First-principles data

Calculations on a substitutional Pt impurity at the Ta site in fergusonite lutetium tantalate (#15) (1-in-4 replacement) with HSE06 (remark: doubtful: it includes the strain energy of another functional's geometry) yield a substitution energy of 10.92 eV.